Q: What does r²SCAN+U give for Bi2NiTiO6 [P2_1/c, #14]?
A: The formation enthalpy is -1.91 eV atom⁻¹.

Task: estimate the r2SCAN meta-GGA result for KBi2O2F3 [P4/nmm, #129].
Answer: net magnetization 0.00 μB/atom

Q: What does r²SCAN+rVV10 give for Mg3Ga4Se6S3 [P-3m1, #164]?
A: The effective mass of electrons is 0.18 m0.

Task: estimate the r²SCAN+rVV10 result for Ca2YAgSe4 [Cmmm, #65] (remark: without LO-TO splitting).
Answer: highest-frequency Γ mode without LO–TO splitting 252 cm⁻¹

Task: estimate the DFT (PBE) result for CsPd4P2 [Cmmm, #65].
Answer: transport spin polarization (negative if minority spins dominate) 0.0 %

In the lab, SnS (Pnma) shows an electron mass of 0.45 m_e (density-of-states, approximate).
Task: estimate the r²SCAN+rVV10 result for β-SnS [Cmcm].
Answer: effective mass of electrons 0.22 m0

Q: What does r²SCAN+rVV10 give for Ba2ZrSe4 [I4/mmm, #139] (remark: without LO-TO splitting)?
A: The highest-frequency Γ mode without LO–TO splitting is 249 cm⁻¹.

Task: estimate the r²SCAN+rVV10 result for LiCaYN2 [P3m1, #156].
Answer: calculated smallest direct band-gap energy E_g,dir 3.05 eV

Task: estimate the DFT (PBE) result for HfVRu2 [P4/mmm, #123].
Answer: calculated band gap 0.00 eV

Q: What does r2SCAN meta-GGA give for half-Heusler LiCdSb (remark: without LO-TO splitting)?
A: The highest-frequency Γ mode without LO–TO splitting is 237 cm⁻¹.

Q: What does HSE06 hybrid DFT give for SrAl2Te4 [I422, #97]?
A: The calculated band gap is 2.21 eV.

Q: What does HSE06 hybrid DFT give for Cu2ZrCl6 [P-3, #147]?
A: The calculated smallest direct band-gap energy E_g,dir is 3.07 eV.

Task: estimate the r2SCAN meta-GGA result for NiBi2 [Fm-3m, #225].
Answer: intrinsic resistivity at 300 K 12.3 μΩ cm

Q: What does HSE06 hybrid DFT give for Pb2PoSe [Fd-3m]?
A: The calculated band gap is 0.60 eV.

Task: estimate the r²SCAN+rVV10 result for Ba5Zr5Ge2S19 [P2_1, #4].
Answer: net magnetization 0.00 μB/atom

Q: What does r²SCAN+rVV10 give for Na2LaPdBi4 [P4/nmm, #129]?
A: The formation enthalpy is -0.60 eV atom⁻¹.

Task: estimate the r2SCAN meta-GGA result for RbTaB2O6 [Cm, #8].
Answer: shear modulus of elasticity 29 GPa and elastic modulus 78 GPa

Task: estimate the DFT (PBEsol) result for La2Ir2I [P-6m2, #187].
Answer: intrinsic resistivity at 300 K 130.6 μΩ cm

Q: What does r2SCAN meta-GGA give for LuSF [R-3m, #166]?
A: The formation enthalpy is -3.23 eV atom⁻¹.

Q: What does r2SCAN meta-GGA give for YbAlSi [Cmcm, #63]?
A: The line resistivity at 8 nm linewidth and 300 K (square cross-section, r2SCAN) is 30.3 μΩ cm.

Task: estimate the r2SCAN meta-GGA result for Li2RhP2 [Cmce, #64].
Answer: highest Γ-point phonon frequency without LO–TO splitting 489 cm⁻¹ and lowest optical phonon frequency -30 cm⁻¹

Task: estimate the r2SCAN meta-GGA result for SrCoO2 [Fmmm, #69] (remark: the magnetic order is undecided).
Answer: largest local moment 2.27 Bohr magnetons, magnetic polarization J 0.00 T and energy change from FM to the most stable non-FM ordering 0.0 meV per magnetic atom

Q: What does r2SCAN meta-GGA give for Mg2IrH7 [Fm-3m, #225]?
A: The formation enthalpy is -0.22 eV atom⁻¹.

Q: What does r2SCAN meta-GGA give for CaGa4 [I4/mmm, #139]?
A: The CIELAB chroma is 2, the CIE L* is 82, the b* value is -2, the plasma energy (minimum over polarisation directions) is 2.93 eV, the −ε_1/ε_2 at 555 nm is 0.00 and the reflectivity at 555 nm is 61 %.